Simulation summary

Task: estimate the HSE06 on r2SCAN geometries result for an O atom (bonded to 1 In and 2 Ga; 2.69 Å from the defect) at an O vacancy holding one H (charge +1; as H on metal; the missing O was bonded to 3 Ga; nearest metals Ga at 1.9 Å, Ga at 1.9 Å, Ga at 2.6 Å, In at 3.2 Å and Ga at 3.3 Å) in amorphous indium-gallium oxide (1:2 In:Ga) (remark: such values missed their lab check; a learned potential made the glass).
Answer: ¹⁷O quadrupole coupling C_Q (eQV_zz/h) 5.83 MHz

Task: estimate the r²SCAN result for Be at the Ga position adjacent to P at the N position in wurtzite gallium(III) nitride (charge +1, C1 symmetry, local vibrational mode: the 4th highest of 8, mostly of atoms other than the defect's Be, in a phonon gap) (remark: its lab check passed, but had no case like this).
Answer: harmonic vibrational frequency 477 cm-1

Task: estimate the r2SCAN+rVV10 result for a lone Zn ad-atom on Ir(111) (remark: this method missed its lab check on barriers).
Answer: lowest hopping diffusion barrier 0.143 eV

Q: What does ωB97M-V//ωB97X-D3(BJ) give for gaseous BMe2(NHMe2) (name: (dimethylamine)dimethylboron) (remark: not checked against measurements; the ion is at best metastable)?
A: The adiabatic electron affinity (AEA) with the anion as a loose complex of fragments is -0.55 eV.

Task: estimate the HSE06 on r2SCAN geometries result for an O atom (bonded to 1 In and 3 Zn; to 2 In and 2 Zn without the defect; 3.45 Å from the defect) at an O vacancy (charge +2; the missing O was bonded to 1 In and 3 Zn; nearest metals Zn at 1.6 Å, Zn at 2.2 Å, Zn at 2.2 Å, In at 3.2 Å and In at 3.3 Å) in amorphous In-Zn oxide (In:Zn = 1:2) (remark: such values missed their lab check; a learned potential made the glass; includes a lasting rearrangement of the glass).
Answer: ¹⁷O quadrupole coupling C_Q (eQV_zz/h) 4.64 MHz

Task: estimate the B3LYP-D4/C-PCM result for the intermediate in the aqueous cleavage of the B-O bond of B(OH)2-OSi(OH)3 (a cluster model of borosilicate glass) by OH⁻ (no further explicit waters, etchant at 1 mol/L, associative path; at this point: adduct).
Answer: B–O distance to the leaving group 1.499 Å

Task: estimate the rev-vdW-DF2 result for an ordered monolayer of the alcohol C12H26O (R-OH → RO* + ½ H2, R = dodecyl) on pristine (111) facet of Al (remark: not checked against measurements; a thicker slab binds a little more weakly; a small difference, which magnifies errors).
Answer: reaction energy per additional molecule as coverage goes from 3.63 to 4.15 nm⁻² (negative if favourable) -2.6 eV and reaction energy per additional molecule as coverage goes from 4.15 to 4.84 nm⁻² (negative if favourable) -1.2 eV

Task: estimate the ωB97M-V//ωB97X-D3(BJ) result for the gas-phase dissociation Cu(NMe2)⁺ → Cu + NMe2⁺ (rearranged) (remark: not checked against measurements; a structure keeps a stray imaginary mode).
Answer: reaction energy for dissociation at 0 K 0.94 eV

Q: What does r²SCAN give for interstitial O near the interface of GeO2 on Ge(001) (1.2 Å into the Ge from interface 1, bonded to 2 Ge at charge 0, bonded to 2 Ge at charge -2, Fermi level at the VBM of Ge, against O2 molecules) (remark: one site in one model; its rebonding leaves an atom further out short of a bond; not converged with the cell's size; its depth differs with its charge; not checked against measurements)?
A: The formation energy (q = -2) is -0.88 eV.

Task: estimate the r2SCAN molecular dynamics result for a primary knock-on fluorine atom in AlF<sub>3</sub> (aluminium fluoride) (α-AlF<sub>3</sub> structure, struck atom bonded to 2 Al, 176-atom cell, T = 0 K, recoil about 3° off [10-10] and 49° off the nearest bond vector, passing 0.3 Å from the F atom 5.0 Å ahead, one 29.7 eV recoil run).
Answer: ΔE<sub>pot</sub> at 3.24 fs (relative to the pristine crystal) 1.93 eV, ΔE<sub>pot</sub> at 4.55 fs (relative to the pristine crystal) 3.88 eV, ΔE<sub>pot</sub> at 6.56 fs (relative to the pristine crystal) 7.83 eV, ΔE<sub>pot</sub> at 9.47 fs (relative to the pristine crystal) 13.03 eV, ΔE<sub>pot</sub> at 14.13 fs (relative to the pristine crystal) 10.22 eV and ΔE<sub>pot</sub> at 20.36 fs (relative to the pristine crystal) 11.96 eV

Task: estimate the r2SCAN with semicore states result for an O atom (bonded to 3 In and 1 Zn at 1.98 to 2.17 Å) in amorphous 10:1:1 indium-gallium-zinc oxide (defect-free, melt-quenched sample 7) (remark: such values missed their lab check; a learned potential made the glass).
Answer: ¹⁷O quadrupole coupling C_Q (eQV_zz/h) 1.27 MHz

Q: What does PBEsol on HSE06 geometries give for substitutional Ag in cubic diamond (carbon) (charge +2, spin 1/2, about C3v symmetry, nucleus: C with 4 C at 1.49 to 1.56 Å and 1 Ag at 2.53 Å, 1.49 Å from the atom with the most spin, mean of 3 alike)?
A: The carbon-13 contact hyperfine coupling is -13.7 MHz, the ¹³C anisotropic hyperfine parameter b (A∥ = a + 2b) is 1.86 MHz and the ∫(ρ↑ − ρ↓) dV over the atom's Voronoi cell is 0.011 electrons.